Calculated properties

compound  space group  system  theory  result  expt.
monoclinic Mg3SbAs  C2/m  -  HSE06+D3  computed min. direct gap 2.01 eV; ρ 3.63 g/cm^3  -
tetragonal LaPtGe  I41md  compare: elements  DFT-PBEsol  V_PBEsol 22.42 Å³ per atom; PBEsol formation energy -1.089 eV per atom  -
LuOF  Imma  -  DFT (r2SCAN)  formation energy -3.93 eV per atom  -
monoclinic Na5VO4(SO4)  Pc  -  DFT (r2SCAN)  formation energy -2.15 eV per atom  -
cubic Hf3Pt3Sb4  I-43d  -  r2SCAN+rVV10  formation energy -0.80 eV per atom  -
CoI2  I-4  -  r2SCAN+U  largest atomic magnetic moment 2.59 Bohr magnetons; saturation magnetic polarisation Js 0.00 T; E(lowest non-FM order) − E(FM) -22.4 meV per magnetic atom  -
cubic LiFePd6  Fm-3m  -  DFT-PBE  magnetic moment per atom 0.54 μB per atom  -
orthorhombic OsGaAl  Fdd2  -  DFT-PBE  volume 14.3 Å³ per atom  -
trigonal BaCd(SO4)2  P-3c1  -  hybrid DFT (HSE06)  magnetic moment per atom 0.00 μB per atom  -
orthorhombic ordered Ba0.5Ca0.5TcO3  Cmcm  -  DFT (r2SCAN)  formation energy -2.37 eV per atom  -
CaBe2AsP  P2/m  -  DFT (r2SCAN)  magnetic moment per atom 0.00 μB per atom  -
monoclinic LuAc2ScO6  P21/c  -  hybrid DFT (HSE06)  computed bandgap 5.69 eV  -
monoclinic Pt2SeBr2  C2/c  -  evGW0  computed bandgap 1.70 eV  -
rhombohedral TlIO3  R3m  -  DFT-PBE  volume 20.1 Å³ per atom  -
tetragonal CoIr4Al5  P4/mmm  -  DFT (r2SCAN)  formation energy -0.95 eV per atom  -
CsCoFeO4  I-4  -  r2SCAN+U+rVV10  ρ 3.80 g/cm^3  -
hexagonal LaRh3ZnSi  P-6m2  element: La  r2SCAN, harmonic  lowest zone-centre optical mode frequency calculated with r2SCAN (negative if imaginary) 47 cm⁻¹; max. phonon frequency at q = 0 (r2SCAN, without NAC) 372 cm⁻¹; lowest cell-doubling phonon frequency (r2SCAN, negative if imaginary) -17 cm⁻¹; most negative vibrational frequency with the r2SCAN meta-GGA (0 if all frequencies are real) -17 cm⁻¹; phonon cutoff frequency from r2SCAN 402 cm⁻¹  -
tetragonal Cs2KTiF6  I4/mmm  -  hybrid DFT (HSE06)  computed bandgap 3.30 eV  -
orthorhombic Ba4TiReO8  Cmmm  -  DFT (r2SCAN)  volume 15.4 Å³ per atom  -
triclinic RuVO2F6  P1  -  r2SCAN+U  volume 13.7 Å³ per atom  -
rhombohedral FeSbO3  R-3  -  r2SCAN+rVV10  volume 14.9 Å³ per atom  -
NaTiO(BO3)  P-6c2  compare: mixture  RPBE  electronic band gap from the Hammer–Hansen–Nørskov (RPBE) functional 2.86 eV  -
orthorhombic KN3  Pnnm  -  PBE0  computed min. direct gap 6.64 eV; ρ 1.66 g/cm^3  KN3 (I4/mcm): density 2.04 g/cm³ (293 K)
tetragonal RbSnIBr2  P4/mbm  -  r2SCAN+rVV10  magnetic moment per atom 0.00 μB per atom  -